First-principles data

Calculations on the first intermediate in the aqueous cleavage of the Ge-Si bond of GeH2(OH)-SiH3 (a cluster model of SiGe) by NH2O⁻ (3 further explicit waters, etchant at 1 mol/L, associative path; at this point: adduct) with ωB97M-V/SMD//B3LYP-D4 yield a Ge-Si Wiberg bond order (bond to the leaving group) of 0.96, an intrinsic atomic orbital charge on the central Ge of 0.66 e and an intrinsic atomic orbital charge on the leaving Si of 0.38 e. Calculations on the second transition state for NH$_3$-assisted hydrolysis of the Ge–Si bond in the SiGe cluster model GeH(SiH$_3$)(OH)-SiH$_3$ in aqueous solution (3 further explicit waters, etchant at 1 mol/L, associative path; at this point: Ge-Si breaks) with ωB97M-V/SMD//B3LYP-D4 yield a Ge-Si Wiberg bond order (bond to the leaving group) of 0.13, an intrinsic atomic orbital charge on the central Ge of 0.94 e and an intrinsic atomic orbital charge on the leaving Si of -0.28 e. Calculations on the first intermediate in Ge–Si bond rupture by aqueous HF$_2$⁻ attack on a GeH$_2$F–SiH$_3$ cluster representing SiGe (3 further explicit waters, etchant at 1 mol/L, associative path; at this point: adduct) with ωB97M-V/SMD//B3LYP-D4 yield a Ge-Si Wiberg bond order (bond to the leaving group) of 0.98, an intrinsic atomic orbital charge on the central Ge of 0.70 e and an intrinsic atomic orbital charge on the leaving Si of 0.42 e.